zinc-blende GaAs (space group F-43m), interstitial Ru, in its lowest form at each charge by DD-r2SCAN → V_rel (q = +2, E_F = VBM) 7.2 Å³, relaxation volume of the defect with charge +2, electron chemical potential at the CBM 43.7 Å³, sensitivity of the defect formation energy to biaxial tensile strain in the (001) plane, charge state +2, electron chemical potential at the VBM -39 meV/%, slope of defect formation energy vs. tensile strain, uniaxial stress along [110], charge +2, Fermi level at the valence band edge -19 meV/%
diamond cubic Si (space group Fd-3m), Si vacancy paired with substitutional Ge, global-minimum configuration found for each charge state by HSE06 (remark: the spin is unsure) → ε(0/-1) − E_VBM at ΔV/V = -1.5% (hydrostatic) 0.847 eV, ε(0/-1) − E_VBM at ΔV/V = +1.5% (hydrostatic) 0.816 eV, (0/-1) transition level above the valence band maximum under +2% biaxial (001) in-plane strain, for the lowest-energy orientation 0.684 eV, CTL (0/-1) from the valence band edge at -1% strain, [110] uniaxial loading, most favourable orientation 0.726 eV, CTL (0/-1) from the valence band edge at +1% strain, [110] uniaxial loading, most favourable orientation 0.797 eV
Al-substituted anatase TiO2 with 2 Al on the Ti sublattice and 1 vacancy on the O sublattice per 8 f.u., lowest arrangement found, (001) film at +2% biaxial strain, space group P-1, the ideal anatase cell's axes a ≤ b by LDA (remark: the same calculation in PBEsol on the r2SCAN+rVV10 structure missed its lab check) → optical relative permittivity parallel to a 5.41, electronic dielectric constant ε_∞ along b 5.44, ε^∞_cc 5.51
C–P pair (neutral atoms, isolated), lowest-energy state found, zero impact parameter, as a function of c.m. collision energy by scalar-relativistic MP2 (remark: not checked against measurements) → internuclear separation at closest approach for E = 1000 eV 0.2961 angstrom, internuclear separation at closest approach for E = 3000 eV 0.1668 angstrom